Computed values

As measured, PbBr2 (Pnma) at ambient pressure has a band gap of 4.23 eV (from exciton spectrum). We ran DFT-HSE06 on cotunnite-type PbBr2 in Pnma (at 4 GPa) and found that its calculated energy gap is 4.02 eV. We ran M06-SX on CdGePAs in I212121 and found that its calculated energy gap is 1.20 eV.